Al$_2$GeTe (I$\bar{4}$2d, tetragonal) by r2SCAN meta-GGA => density ρ 3.95 g/cm^3, energy above the lowest-energy combination of other phases -5 meV per atom, cohesion energy 3.60 eV/atom
YMnGe (Pnma) by r2SCAN+rVV10 => density ρ 6.05 g/cm^3, energy above the lowest-energy combination of other phases 12 meV per atom, cohesion energy 4.68 eV/atom, density of states at the Fermi level 0.50 per eV per atom
BiInS$_2$ (P2$_1$/m, monoclinic) by r2SCAN+rVV10 => density ρ 6.10 g/cm^3, energy above the lowest-energy combination of other phases 23 meV per atom, cohesion energy 3.39 eV/atom, density of states at the Fermi level 0.01 per eV per atom
InSbSe$_4$ (P2/m, monoclinic) by r2SCAN+rVV10 => density ρ 5.88 g/cm^3, energy above the lowest-energy combination of other phases 67 meV per atom, cohesion energy 3.05 eV/atom
AgAuTe4 (P2/c) by r2SCAN+rVV10 => density ρ 7.95 g/cm^3, energy above the lowest-energy combination of other phases -20 meV per atom, cohesion energy 2.91 eV/atom, density of states at the Fermi level 0.04 per eV per atom; vs experiment: density = 8 g/cm³ (sylvanite)
SrRhCd$_2$ (Cmcm, orthorhombic) by r2SCAN meta-GGA => density ρ 7.27 g/cm^3, energy above the lowest-energy combination of other phases 23 meV per atom, cohesion energy 2.70 eV/atom, density of states at the Fermi level 0.47 per eV per atom
Er$_6$BeS$_5$ (C2/m, monoclinic) by r2SCAN meta-GGA => density ρ 7.88 g/cm^3, energy above the lowest-energy combination of other phases -11 meV per atom, density of states at the Fermi level 0.28 per eV per atom
scheelite-type SrZnF$_4$ by r2SCAN meta-GGA => density ρ 4.41 g/cm^3, energy above the lowest-energy combination of other phases 18 meV per atom, cohesion energy 4.51 eV/atom
Ba$_2$EuNbO$_6$ (C2/m, monoclinic) by r2SCAN meta-GGA => density ρ 6.61 g/cm^3, energy above the lowest-energy combination of other phases -44 meV per atom, cohesion energy 6.16 eV/atom; vs experiment: Ba2EuNbO6 (Fm-3m): density = 6.75 g/cm³
CoPt$_4$ (I4/mmm, tetragonal) by r2SCAN meta-GGA => density ρ 19.18 g/cm^3, energy above the lowest-energy combination of other phases 31 meV per atom, cohesion energy 5.57 eV/atom, density of states at the Fermi level 1.04 per eV per atom
Hg5Te4S (R3m) by HSEsol => density ρ 7.99 g/cm^3, energy above the lowest-energy combination of other phases 29 meV per atom
BT2 (Cmcm, orthorhombic) by r2SCAN meta-GGA => density ρ 5.06 g/cm^3, energy above the lowest-energy combination of other phases 137 meV per atom, cohesion energy 6.46 eV/atom; vs experiment: BaTi2O5 (monoclinic, C2): density = 5.2 g/cm³ (single crystal)